With DFT-r2SCAN, we obtain for rhombohedral Ge3 Ni5 (#166) an average volume per atom of 13.1 Å^3/atom.
Calculations on Sr6Ti4IrNbV12O48 (P-1) (gap: G0W0, wavelength: 589, thickness: 500) with r2SCAN with independent particles and G0W0's gap, where absorption reaches 1 per μm yield a photon energy at α = 1 × 10⁴ cm⁻¹ of 2.47 eV.
With r2SCAN+U, we obtain for delafossite CoPdO2 (R-3m) a net magnetic moment μ of 0.00 μB per atom.
With r2SCAN+rVV10, we obtain for the (110) surface of LaAl3Te6 (P4/ncc) an E_surf of 0.44 J/m2.
Calculations on monoclinic Ga2 O5 Ti1 (#14) (elements: metals) with DFT-HSE06 yield a formation energy of the most stable exchange antisite pair of 0.02 eV.
Calculations on monoclinic Ac5 O12 Rh2 (#12) with DFT-r2SCAN (remark: the magnetic order is undecided) yield a maximum local moment m_max of 0.70 Bohr magnetons, a magnetisation μ0M of 0.11 T, a magnitude of the spin polarization at the Fermi level of 100 % and an energy gain of the FM state over the most stable alternative spin configuration of -4 meV per magnetic atom.
Calculations on the (10-14) surface of La2GaAlO6 (R-3) with DFT-r2SCAN yield an ionisation energy of 6.40 eV.
With DFT-r2SCAN, we obtain for a rhombohedral Al2 N3 Ti5(011̄2) slab (#166) an E_surf of 1.81 J/m2.
Calculations on hexagonal Na1 S3 Y2 (#194) with DFT-r2SCAN yield a rigidity modulus of 31 GPa and an elastic modulus of 79 GPa.
With r2SCANh, we obtain for triclinic Al1 Ca7 O48 Sr16 V1 W7 (#1) a ΔHf of -3.04 eV atom⁻¹.
With DFT-r2SCAN, we obtain for the (21-30) surface of C40 NbSi2 (P6222) an E_surf of 2.25 J/m2.
With r2SCAN+rVV10, we obtain for triclinic Cs1 In2 Se6 Y3 (#2) an average volume per atom of 31.1 Å^3/atom.
Calculations on cubic Dy3 O6 Sb1 (#199) with DFT-r2SCAN (remark: 4f moments left out) yield a net magnetic moment μ of 0.00 μB per atom.
Calculations on the (210) surface of KBa7Sc4Nb4O24 (P-43m) with DFT-r2SCAN yield an E_surf of 1.33 J/m2.
Calculations on the (22-1) surface of BeSnAsP (Cc) with DFT-r2SCAN (remark: may be polar) yield an E_surf of 1.02 J/m2.
Calculations on monoclinic Cd3 In1 Mg1 Na1 O6 (#5) with DFT-HSE06 yield a calculated minimum direct band gap of 2.42 eV and a calculated Eg (with SOC) of 2.23 eV.
Calculations on cubic Bi3 F1 O4 (#197) with DFT-r2SCAN (remark: with most of the surface rearranged) yield a weighted surface energy of the Wulff shape of 0.51 J/m2, a flatness of the equilibrium crystal habit of 1, an elongation of the Wulff polyhedron of 1, a Wulff shape sphericity Ψ of 0.95 and a formation energy at a particle size of 5 nm of -1.460 eV atom⁻¹.
Calculations on Hf2Zn2GeSi (I4mm) with DFT-r2SCAN yield a ΔHf of -0.48 eV atom⁻¹.
With DFT-r2SCAN, we obtain for rhombohedral Ge1 Hf1 Se3 (#148) a r2SCAN high-frequency relative permittivity of 14.50.
Calculations on triclinic O7 Sb2 Si2 (#2) with DFT-HSE06 yield a calculated electronic band gap of 5.04 eV.
Calculations on Pb2Hf2Ge11O30 (P-31m) with r2SCAN+rVV10 yield a ΔHf of -2.02 eV atom⁻¹.
Calculations on a hexagonal Nb3 S4(123̄0) slab (#176) with DFT-r2SCAN yield an E_surf of 0.94 J/m2.
Calculations on orthorhombic La15 O16 S8 Se4 Tc1 (#25) with DFT-r2SCAN yield an average volume per atom of 20.4 Å^3/atom.
With DFT-r2SCAN, we obtain for trigonal Cr1 Li1 Te2 (#164) a rigidity modulus of 27 GPa and an elastic modulus of 66 GPa.